PBEsol predicts that Hf₅Sb₄ (space group P6₃/mcm, No. 193) has a volume of 21.1 Å³ per atom.